DFT results

1. Ge2 Hg1 Sn2 Te5 (Imm2): r2SCAN+SOC DOS near EF (about ±0.2 eV) 0.281 states/eV per atom
2. As2 Ba1 Nb1 Rh1 (I-4m2): DFT (PBEsol) DOS near EF (about ±0.2 eV) 0.776 states/eV per atom, arithmetic mean of the Voigt and Reuss shear moduli 22.42 GPa, VRH Young's modulus 61.33 GPa, C11 108.0 GPa, C12 81.75 GPa, C13 59.60 GPa
3. La1 Ni4 Zn2 (I4/mmm): DFT (r2SCAN) DOS near EF (about ±0.2 eV) 0.679 states/eV per atom
4. Pd5 Sb1 Y1 (P4/mmm): DFT (r2SCAN) DOS near EF (about ±0.2 eV) 0.245 states/eV per atom
5. Ni2 Rh1 Ti3 (P4/mmm): DFT (r2SCAN) DOS near EF (about ±0.2 eV) 1.149 states/eV per atom
6. Mg2 Sn2 Sr1 (I4/mmm): hybrid DFT (HSE06) DOS near EF (about ±0.2 eV) 0.241 states/eV per atom, arithmetic mean of the Voigt and Reuss shear moduli 23.53 GPa, VRH Young's modulus 59.45 GPa, C11 83.02 GPa, C12 14.01 GPa, C13 24.78 GPa
7. Ca3 K1 Sr2 (P4/mmm): MS-PBEl DOS near EF (about ±0.2 eV) 1.034 states/eV per atom
8. Pd5 Ta1 (Cmmm), +1.6% biaxial strain in the (010) plane: HSE12s+SOC DOS near EF (about ±0.2 eV) 0.377 states/eV per atom, strain energy 5.802 meV atom⁻¹, average in-plane normal stress (+ tensile, − compressive) 3.571 GPa
9. Ni4 Sn1 Zr1 (F-43m): LDA (VWN) DOS near EF (about ±0.2 eV) 0.988 states/eV per atom
10. In1 Y1 Zr1 (I4mm): N12 DOS near EF (about ±0.2 eV) 0.809 states/eV per atom, mean Fermi velocity ⟨vF⟩ 3.361 10⁵ m/s
11. Cu1 Hf1 In1 Pd1 (F-43m): WC DOS near EF (about ±0.2 eV) 0.383 states/eV per atom, mean Fermi velocity ⟨vF⟩ 5.141 10⁵ m/s
12. Co2 Fe1 (C2/c), +2.4% uniaxial strain along [010]: BLYP DOS near EF (about ±0.2 eV) 1.097 states/eV per atom, spin polarisation near the Fermi level -48.07 %, largest local spin magnetic moment μ_spin 2.483 Bohr magnetons